Calculated properties

orthorhombic ordered K1.5Na0.5Te (space group Ibam)
functional: r2SCAN+rVV10
electron effective mass m*: 0.27 m0

tetragonal Pd4AuZn3 (space group P4/mmm)
functional: r²SCAN
real permittivity ε′ at 633 nm: -5.6
imaginary dielectric function ε_2(633 nm): 16

tetragonal PtGaO4 (space group I4_1md)
functional: r²SCAN
size of the spin moment per platinum atom with spin-orbit interaction included: 0.26 μ_B
size of the spin moment per oxygen atom with spin-orbit interaction included: 0.13 μ_B
net spin magnetic moment including spin–orbit interaction: 0.89 μB per formula unit

rhombohedral LaScPt2 (space group R-3m)
functional: r²SCAN
remark: metallic, and in good metals electrons carry most of the heat
K/μ: 2.93
speed of longitudinal sound waves: 3.59 km/s
shear wave velocity: 1.74 km/s
average acoustic velocity: 1.95 km/s
Debye temperature θ_D: 206 K
minimum lattice thermal conductivity: 0.49 W/(m·K)

hexagonal Sr2Zn6Sn3 (space group P-62m)
functional: r²SCAN
atomic volume: 23.0 Å³/atom

tetragonal Rb2NaNiF6 (space group I4/mmm)
functional: r2SCAN + spin-orbit coupling
spin part of the magnetisation: 0.08 T

tetragonal Mg4NiRh (space group I422)
functional: r²SCAN
C_abs/V of a small sphere in water (400–700 nm): 20 μm²/μm³
C_abs/V of a small sphere in water (700–1350 nm): 6.5 μm²/μm³

rhombohedral TaV(PO4)3 (space group R3c)
functional: r2SCAN+U
effective density of states for holes at T = 300 K: 1.2e+20 cm⁻³
splitting between the top valence band and the next same-spin band: 0.10 eV
splitting between the highest spin-up and highest spin-down valence states: 1.12 eV